First-principles data

Within the study of adsorption in HSE06 (starting from r²SCAN's structures), the (1 2 1) surface of Pd4Sn intermetallic (space group No. 87) is found to have a hydrogen adsorption energy calculated with the HSE06 hybrid functional of -0.63 eV, a sulfur adsorption energy calculated with the HSE06 hybrid functional of -1.06 eV and a HSE06 adsorption energy of H relative to that of S of 0.43 eV.

Within the study of adsorption in HSE06 (starting from r²SCAN's structures), the (0 0 1) surface of Zr3Ru2Pb2 intermetallic (space group No. 139) is found to have a hydrogen adsorption energy calculated with the HSE06 hybrid functional of 0.39 eV.

Within the study of adsorption in HSE06 (starting from r²SCAN's structures), the (1 1 0) surface of cubic boron arsenide (slab: large) is found to have a hydrogen adsorption energy calculated with the HSE06 hybrid functional of -0.46 eV.

The (1 0 0) surface of In3AlAs4 (indium aluminum arsenide) (space group No. 215) was studied in the study of adsorption in HSE06 (starting from r²SCAN+rVV10's structures), where its hydrogen adsorption energy calculated with the HSE06 hybrid functional equals 0.47 eV.

The (1 1 0) surface of TiRuCl6 (titanium ruthenium chloride) (space group No. 43) was studied in the study of adsorption in HSE06 (starting from r²SCAN's structures), where its hydrogen adsorption energy calculated with the HSE06 hybrid functional equals -0.42 eV, its E_ads of CO (HSE06) equals -2.25 eV and its HSE06 adsorption energy difference E_ads(H) − E_ads(CO) equals 1.83 eV.

Within the study of adsorption in HSE06 (starting from r²SCAN's structures), the (111) surface of NiCuZn2 (space group P4/mmm) is found to have a hydrogen adsorption energy calculated with the HSE06 hybrid functional of -0.42 eV, an E_ads of CH3 (HSE06) of 0.94 eV and a HSE06 adsorption energy difference E_ads(H) − E_ads(CH3) of -1.36 eV.

The (1 0 0) surface of NbTaHf10Si20As4 (space group No. 2) was studied in the study of adsorption in HSE06 (starting from r²SCAN's structures), where its hydrogen adsorption energy calculated with the HSE06 hybrid functional equals -0.50 eV, its E_ads of OH (HSE06) equals 0.23 eV and its HSE06 adsorption energy difference E_ads(H) − E_ads(OH) equals -0.73 eV.

The (0001) surface of Pd2V5Mo2N6 (palladium vanadium molybdenum nitride) (space group No. 156) was studied in the study of adsorption in HSE06 (starting from r²SCAN+rVV10's structures), where its hydrogen adsorption energy calculated with the HSE06 hybrid functional equals -0.45 eV.